DFT results

Crystal	Space group	Case	Theory	Remark	Result
the aqueous cleavage of the Si-N bond of Si(NH2)2F-NHSiH3 (a cluster model of silicon nitride) by acid hydrolysis with H3O⁺	-	3 further explicit waters, etchant at 1 mol/L, associative path	DLPNO-CCSD(T)/CBS//B3LYP-D4 plus ωB97M-V/SMD solvation	this method missed its lab check	reactant-complex free energy at 25 °C, referenced to the free reactants -4.0 kJ mol⁻¹; ΔG‡(TS1) vs. separated reactants (Si–O formation, 25 °C) 12.0 kJ mol⁻¹; relative free energy ΔG of the adduct IM1 at 25 °C (separated reactants taken as zero) -9.5 kJ mol⁻¹; free energy of the hydrogen-transfer transition state TS2 with respect to the isolated reactants at 25 °C -5.4 kJ mol⁻¹; ΔG(IM2) relative to isolated reactants (adduct, T = 25 °C) -10.7 kJ mol⁻¹; Gibbs free energy of the third intermediate (adduct) relative to the separated reactants at 25 °C -64.4 kJ mol⁻¹
the gas-phase dissociative electron attachment e⁻ + SiBrI2 → SiI2 + Br⁻	-	-	CCSD(T)//ωB97X-D3(BJ)	not checked against measurements	thermochemical onset at 0 K -1.06 eV
Ta	Im-3m, cubic	under hydrostatic tension	r2SCAN	past the first instability in r2SCAN	engineering volume strain εV at a direction-averaged linear strain of 20% 72.8 %; engineering volume strain εV at a direction-averaged linear strain of 22% 81.6 %
clean Ru(0001)	-	reaction HfCp(NMe2)3 → C11H22HfN3* + H* (by C-H scission; HfCp(NMe2)3 = (cyclopentadienyl)tris(dimethylamido)hafnium) at a full inhibitor layer of ethanethiol (bound by EtSH → C2H5S* + ½ H2; 6.3 per nm²), A = 1.57 nm², P = 10 Pa	transition-state theory on rev-vdW-DF2//r²SCAN+rVV10	not checked against measurements; a product has no bond to the surface, and might desorb; an unconfirmed saddle; assumes that the H is carried off; with estimated vibrations	log10(net TOF / s⁻¹) at 150 °C, without competing reactions -33.3; log10(net TOF / s⁻¹) at 250 °C, without competing reactions -28.3; log10(net TOF / s⁻¹) at 350 °C, without competing reactions -24.8
amorphous In-Ga-Zn oxide (In:Ga:Zn = 2:2:1)	-	O atom (bonded to 3 In and 1 Zn at 1.99 to 2.17 Å), defect-free, quenched sample 6	LAK on r²SCAN geometries	such values missed their lab check; a learned potential made the glass	oxygen-17 quadrupolar coupling C_Q 1.77 MHz
gas-phase reaction Ga(acac)3 + H2O → Ga(OH)(acac)2 + Hacac	-	acac: acetylacetonato	ωB97M-V//PBE0-D3(BJ)	not checked against measurements; a lower saddle may have been missed; the barrier from the reactants' complex may be much higher	one-step activation enthalpy at 298 K relative to the separated reactants 79.7 kJ mol⁻¹; apparent Gibbs free energy barrier of the single step at 298 K and 1 bar, relative to infinitely separated reactants 124 kJ mol⁻¹; apparent Gibbs free energy barrier of the single step at 500 K and 1 bar, relative to infinitely separated reactants 155 kJ mol⁻¹; apparent Gibbs free energy barrier of the single step at 700 K and 1 bar, relative to infinitely separated reactants 186 kJ mol⁻¹
gas-phase bond fission of SiH2FBr yielding SiH2Br + F	-	-	r²SCAN-D4//ωB97X-D3(BJ)	not checked against measurements	bond dissociation energy at 0 K 6.35 eV
Ti(OiPr)4 adsorbed on bare anatase TiO2(101)	-	coverage 0.52 per nm², reacted: split into TiC9H21O3 (on O and Ti) and C3H7O (on Ti), 1 Ti-O bond opened	ωB97M-V//r²SCAN+rVV10	not checked against measurements; other products may be lower	energy of reactive adsorption from the gas phase, negative for exothermic adsorption -3.20 eV
hydrogenated amorphous silicon carbonitride (a-SiCN:H, 21 at.% H, Si46N32C26H28 cell)	-	reaction Si-C + HF → Si-F + H-C of one molecule with one Si-C bond, at one bond of length 2.03 Å chosen for a low saddle-point energy, nearest neighbours 2 N and 2 C for the attacked Si and 4 Si for the leaving C (at 112°, 121° and 131° relative to the bond)	PBE0-D3(BJ) on r²SCAN+rVV10 geometries	the glass is a bond-switching model; this glass's gap and easiest reactions may be those of defects	theoretical HOMO–LUMO gap at Γ of the initial molecule-free cell 4.65 eV; theoretical cell bandgap at the Γ point with the molecule adjacent, prior to reaction 4.59 eV; theoretical Γ-point band gap of the cell at the transition state 4.64 eV; theoretical zone-centre energy gap of the cell at the product geometry 4.88 eV
clean Mo(110)	-	ordered monolayer of the carboxylic acid C7H6O2 (R-COOH → RCOO* + ½ H2, R = phenyl), molecules packed at 3.58 per nm², 1 to a cell	optB88-vdW on rev-vdW-DF2 geometries	this kind of calculation missed its lab check; such changes were mostly too negative; noisy by about 0.05 eV; a carboxylate has bent over, and binds through its carbon too	change in work function after coating (Δφ) -0.74 eV
Al2Ge2Sr3	Immm, orthorhombic	r2SCAN-relaxed structure, a < b < c	r2SCAN	-	ballistic conductance per unit area across the (111) plane 0.220 ×10¹⁵ S/m²
Si(110) surface with its remaining dangling bonds terminated by H	-	reaction GeCl2(g) → GeCl2* (addition to dangling bonds; the Ge atom bridges the two sites) at two bonded surface atoms (bare Si and bare Si), lateral cell area of 1.25 nm²	RPBE//r²SCAN+rVV10	not checked against measurements; one of the step's bonds has already formed	reactant adsorption energy (negative if bound) -0.36 eV
3R-InSe	-	interstitial As, μi = μi(pure element) for every species	r²SCAN+rVV10 with HSE06 band edges	a lower state may be missing; not checked against measurements	formation energy with the Fermi level at midgap 1.88 eV; energetically most favorable charge state, Fermi level halfway between VBM and CBM 0.00 e
low-density a-InGaZnO4 (ρ = 5.53 g/cm³)	-	O atom (bonded to 3 Ga; 2.98 Å from the defect) at an O vacancy (charge 0; the missing O was bonded to 1 In, 1 Ga and 2 Zn; nearest metals Ga at 1.6 Å, Zn at 1.8 Å, In at 2.2 Å, Zn at 2.6 Å and Ga at 3.5 Å)	LAK on r²SCAN geometries	such values missed their lab check; a learned potential made the glass	oxygen-17 quadrupolar coupling C_Q 4.89 MHz
unsaturated bond on a C atom bonded to three Si atoms, close to the interface of SiO2 on the polar faces of 4H-SiC, model 2	-	1.0 Å into the 4H-SiC from interface 2, the C face, (000-1), of 4H-SiC against SiO2, Fermi level at the VBM of 4H-SiC, against H2 molecules	HISS	one site in one model; not checked against measurements	defect formation energy with the hydrogen-passivated site as the starting structure, charge +1 2.38 eV; defect formation energy with the hydrogen-passivated site as the starting structure, charge 0 2.14 eV; defect formation energy with the hydrogen-passivated site as the starting structure, charge -1 4.13 eV
pristine AlN(10-10)	-	O atom (in ClMoO2; bonded to Mo, and to Al of the surface) of the adsorbed product of the step MoO2Cl2 → MoO2Cl* + Cl*, adsorbed at an areal density of 1.08/nm²	HSE06 ΔSCF on r²SCAN+rVV10 geometries	not checked against measurements; the product may have lower forms	ΔBE(O 1s) vs. O bonded to Mo in MoO2Cl2(g) -2.81 eV